Formula & Space group & Method & ΔE$_{f}$ [eV/atom] \\
\hline
TlBe31PTe31 & Cm & r2SCAN & -0.43 \\
tetragonal ErSc$_{4}$SbAs$_{4}$ & I4/m, no. 87 & r2SCAN & -1.49 \\
monoclinic La$_{5}$Ni$_{2}$Pd$_{2}$In & P2/m, no. 10 & r2SCAN & -0.55 \\
tetragonal Rh$_{7}$AsP$_{3}$ & P4/nmm, no. 129 & r2SCAN & -0.74 \\
trigonal Bi$_{2}$MgCd$_{2}$Br$_{12}$ & P$\bar{3}$1m, no. 162 & r2SCAN & -1.06 \\
monoclinic Cd$_{4}$ZnBe$_{3}$S$_{8}$ & Pc, no. 7 & r²SCAN+rVV10 & -0.95 \\
RaPtSi & P213 & r2SCAN & -0.95 \\
orthorhombic ScCoGe & Pnma, no. 62 & HSE06 & -0.70 \\
trigonal MnAs$_{2}$O$_{6}$ & P$\bar{3}$1m, no. 162 & r²SCAN+U & -1.64 \\
BaCuGa & C2/m & r2SCAN & -0.32 \\
orthorhombic IrIn & Cmcm, no. 63 & r2SCAN & -0.04 \\
triclinic LaMn$_{3}$(SeO$_{2}$F)(SeO$_{3}$)$_{7}$ & P1, no. 1 & HSE06 & -1.19 \\